Calculated properties

According to HSE06, Cd₃AlGa₂As₃Se₃ (Cm) has a hole mass (harmonic mean over directions) of 0.183 m_e and an energy of mixing from CdAlAsSe and CdGaAsSe in the R3m structure of 0.938 meV/atom.
According to LDA, a freestanding sheet of Sb₂SeTe₂ (C2/m) (2 ML) (remark: doubtful: the gap is so narrow that the bands may be inverted) has a hole mass (harmonic mean over directions) of 0.214 m_e.